Computed values

compound  space group  case  theory  remark  substitution energy [eV]
ScAlN2  No. 166  O substituting for N, 1 of 14 replaced  MACE-MPA-0 (machine-learned potential)  -  -2.85
Nb2CN  P-6m2  B substituting for C, 1 in 12  r2SCAN+D3(BJ)-ATM  -  1.47
HfSe2  -  Ti substituting for Hf in a sheet, 1 of 12 replaced  PBEsol  doubtful  0.78
Sc3AlN  No. 221  Fe substituting for Al, 1 of 7 replaced  SevenNet-l3i5 (machine-learned potential)  -  2.00
rutile-type MnF2  -  Fe substituting for Mn, 1 of 8 replaced  PBEsol  doubtful: it includes the strain energy of another functional's geometry  1.19
A15 V3Co  -  Ni substituting for Co, 1 of 8 replaced  PET-OMat-S (machine-learned potential)  -  0.07
Si3GeO8  No. 148  Sb substituting for Si, 1 of 6 replaced  MACE-MPA-0 (machine-learned potential)  -  4.41
Al2BAs3  No. 156  Ge substituting for As (next to 1 B), 1 of 12 replaced  PET-MAD-S 1.6 (machine-learned potential)  -  1.88
GaAl3N4  P-43m  Pb substituting for Al, 1 in 12  LDA  doubtful: it includes the strain energy of another functional's geometry  6.82
α-cristobalite GeO2  No. 92  Bi substituting for Ge, 1 of 8 replaced  r²SCAN  doubtful: it includes the strain energy of another functional's geometry  3.46
GaAl5Sb6  P3m1  Sn substituting for Al (site 1 of 5), 1 in 15  r²SCAN  doubtful  1.27
HfSn4S7Se3  No. 1  As substituting for Se (site 1 of 3), 1 of 6 replaced  PBE  doubtful: it includes the strain energy of another functional's geometry  1.48